| compound | symmetry | system | theory | remark | result |
|---|---|---|---|---|---|
| monoclinic hafnium dioxide | P21/c | Hf_{i} defect, overall spin moment 0 μB when the defect charge is +2, 1 μB when it is +1 | DD-r2SCAN | a lower electronic state was found; from an extrapolated curve; such barriers missed their lab check, and real ones can be far lower | classical electron capture barrier at charge +2 from the configuration coordinate diagram 0.36 eV |
| β-Si3N4 | P63/m | Ir on Si's site, net spin 0 μB at charge -3 and 1 μB at charge -4 | r2SCAN meta-GGA | an unsure charge correction; such barriers missed their lab check, and real ones can be far lower | classical electron capture barrier at charge -3 from the configuration coordinate diagram 0.01 eV; Marcus barrier for electron capture in charge state -3 0.01 eV; Marcus barrier for valence-band hole capture by the -4 charge state 1.61 eV |